{"compound": "a-HfO2 (6.7 OH/nm²)", "system": "surface Hf atom (bonded to 6 O, and to Cl of the adsorbate; 3.1 Å below the adsorbate-free surface's top heavy atom) beside the adsorbed product of the step O-H* + HfCl4 → O-HfCl3* + HCl, coverage 0.84 per nm²", "method": "r²SCAN ΔSCF on r²SCAN+rVV10 geometries", "remark": "its lab check passed, but had no case like this; one small patch, and a learned potential made the glass; the product may have lower forms; less sure for a transition metal in a compound", "Hf 4f7/2 chemical shift referenced to the substrate's own Hf 4f7/2 line [eV]": 0.54, "Hf 4f7/2 BE shift from the substrate line (initial-state part only) [eV]": 0.48, "final-state component of the Hf 4f7/2 CLS (referenced to the substrate line) [eV]": 0.06}